Calculated properties

1. CaSnCl4 (C2/m), +3.6% biaxial strain in the (100) plane, other dimensions held: RS-DDH computed band gap 4.77 eV
2. Br₃RbTi (P6₃/mmc, no. 194): PBEsol electronic density of states near the Fermi level (within about 0.2 eV) 0.540 states/eV per atom, degree of spin polarisation around EF 77.54 %, largest single-site spin moment (m_max) 1.041 μ_B
3. Ir₃Ta (I4/mmm, no. 139): PBEsol (remark: without LO-TO splitting) highest Γ-point phonon frequency 190 1/cm
4. ScAg2GaS4 (P1): PET-MAD-S 1.6 (machine-learned potential) formation energy from the elements -0.98 eV per atom
5. AgF₆Rb₂Tl (C2/m, no. 12): PBEsol+D3(BJ) computed direct gap Eg,dir 0.928 eV
6. C8H21NO4S (P-1): HISS+SOC computed direct gap Eg,dir 8.681 eV
7. InNbSiTa (P-3m1, no. 164): PBEsol density 9.223 g/cm3, average nearest-neighbour interatomic distance 2.574 angstrom, a 3.518 angstrom, c-axis length 14.01 angstrom, average Si-site bond length (6 nearest neighbors) 2.456 angstrom
8. Bi₂O₉Sr₃Zn (P-3m1, no. 164): r²SCAN electronic density of states near the Fermi level (within about 0.4 eV) 0.211 states/eV per atom
9. Cu3In4Sn (P4mm): rev-vdW-DF2 (remark: doubtful: it includes the strain energy of another functional's geometry) formation energy from the elements 0.10 eV per atom
10. SSc₂SeTe (Pm, no. 6): rev-vdW-DF2 atomic volume 24.6 Å³ per atom
11. Co₂MnPt₉ (P4/mmm, no. 123): r²SCAN stiffness matrix element C13 189.5 GPa, stiffness matrix element C33 331.9 GPa, stiffness matrix element C44 115.9 GPa, largest single-site spin moment (m_max) 4.142 μ_B, Poisson's ratio (Voigt–Reuss–Hill average) 0.323, isotropic aggregate VP 4.484 km s⁻¹
12. C₁₄H₂₄N₂NiO₁₅P₄ (C2/c, no. 15), under biaxial strain of +2% in the (001) plane, other dimensions fixed: r2SCAN+rVV10 average nearest-neighbour interatomic distance 1.170 angstrom, minimum first-shell distance around N 1.333 angstrom, maximum distance from N to its first-shell neighbors 1.349 angstrom
13. AlAuSi₂V₄ (P-6m2, no. 187): PBEsol (remark: without LO-TO splitting) highest Γ-point phonon frequency 469 1/cm
14. ordered Sr₀.₅Ca₀.₅Bi₂O₄ (Cm, no. 8): r2SCAN+D3(BJ) conduction-band effective mass 0.46 m_0
15. N₃OTaY₂ (Immm, no. 71): HSE06 frequency of the lowest Γ-point optical mode (negative values denote imaginary frequencies) -237.1 1/cm
16. ordered Cd₀.₅Hg₀.₅S₀.₅Te₀.₅ (P3m1, no. 156), ε_biax = +1% in the (11-20) plane: PBEsol frequency of the lowest Γ-point optical mode (negative values denote imaginary frequencies) 24.90 1/cm
17. Mo₂N₂RuSi (P4mm, no. 99): TM electronic density of states near the Fermi level (within about 0.2 eV) 0.757 states/eV per atom
18. InNi₂U₂ (P4/mbm, no. 127): r2SCAN+SOC electronic density of states near the Fermi level (within about 0.2 eV) 1.406 states/eV per atom, largest single-site spin moment (m_max) 1.828 μ_B, maximum absolute local orbital moment 1.217 μ_B
19. ordered Mg₀.₂₅Hg₀.₇₅Se₀.₂₅Te₀.₇₅ (P3m1, no. 156): r²SCAN bulk modulus 41 GPa
20. RbLiPbF6 (P312), on the lattice of RbLiGeF6: PBEsol conduction-band effective mass 0.99 m_0
21. Be₂CdTe₃ (I4/mmm, no. 139): r²SCAN density 6.165 g/cm3, average nearest-neighbour interatomic distance 2.615 angstrom, a 4.030 angstrom, c-axis length 17.02 angstrom, average Be-site bond length (6 nearest neighbors) 2.814 angstrom
22. LuBiAl2O6 (P4/mmm): HSE06 density 8.742 g/cm3, average nearest-neighbour interatomic distance 2.001 angstrom, a 5.237 angstrom, c-axis length 3.698 angstrom, average Bi-site bond length (12 nearest neighbors) 2.636 angstrom
23. Se₈TaW₃ (Imm2, no. 44): r2SCAN+rVV10 electronic density of states near the Fermi level (within about 0.4 eV) 0.255 states/eV per atom
24. MnNbSb (P4/nmm, no. 129): WC (remark: doubtful: it includes the strain energy of another functional's geometry) formation energy from the elements -0.03 eV per atom
25. CdYCu4 (F-43m): PBEsol atomic volume 15.0 Å³ per atom
26. N₂NiOSr₃ (P4/mmm, no. 123), ε_biax = -0.75% in the (001) plane: r²SCAN computed band gap 0.94 eV
27. Cr₂Ti (Fd-3m, no. 227), [111] axis strained uniaxially by +1.2%: PBEsol+DMFT long-time d-shell moment in the paramagnet (maximum over sites) 0.130 μ_B, maximum instantaneous local moment of a d shell 2.005 μ_B, QP mass enhancement 1.226
28. Hf₃Pt (Pm-3n, no. 223): LDA (remark: doubtful: it includes the strain energy of another functional's geometry) formation energy from the elements -0.54 eV per atom
29. Hf₂S₅SnTe (P3m1, no. 156): HSE06+D3(BJ) computed band gap 0.00 eV
30. CrHf₂Ir (P4/mmm, no. 123): OFR2 net magnetic moment μ 0.23 μB per atom
31. Cs2FeF6 (P-3m1), spins alternating (10-11) planes: PBEsol computed band gap 0.26 eV
32. ordered Cd₀.₇₅Zn₀.₂₅S₀.₇₅Te₀.₂₅ (P3m1, no. 156): SevenNet-0+D3(BJ) (machine-learned potential) formation energy from the elements -0.58 eV per atom